With LAK on r2SCAN geometries, we obtain for an O atom (bonded to 3 Ga; to 1 In and 3 Ga without the defect; 2.44 Å from the defect) at an O vacancy (charge +2; the missing O was bonded to 1 In and 2 Ga; nearest metals Ga at 2.1 Å, In at 2.2 Å, Ga at 2.4 Å, Zn at 3.0 Å and Ga at 3.0 Å) in a-InGaZnO4 (cooling rate 270 K/ps) (remark: such values missed their lab check; a learned potential made the glass; includes a lasting rearrangement of the glass) a ¹⁷O quadrupole coupling C_Q (eQV_zz/h) of 3.41 MHz.